Simulation summary

We ran optB86b-vdW on r2SCAN geometries on In solute in tetragonal Ti2N (P42/mnm) (rich limits from the elemental reference phases or the onset of spontaneous vacancy formation, neglecting secondary compound phases) (remark: the same calculation in r2SCAN missed its lab check; this route is in doubt) and found that its equilibrium activation energy for diffusion by the Ti vacancy mechanism, relative to its most stable site (Ti-rich limit) is 5.10 eV and its equilibrium activation energy Q for diffusion via Ti vacancies in the N-rich limit, measured from its lowest-energy site is 2.93 eV.
We ran RPBE on r2SCAN geometries on dissolved Sc in TiC (Fm-3m) (rich limits set by the pure elements or spontaneous vacancies, ignoring other compounds) (remark: the same calculation in r2SCAN missed its lab check; this route is in doubt) and found that its equilibrium activation energy for diffusion by the Ti vacancy mechanism, relative to its most stable site (Ti-rich limit) is 9.65 eV and its equilibrium activation energy Q for diffusion via Ti vacancies in the C-rich limit, measured from its lowest-energy site is 9.15 eV.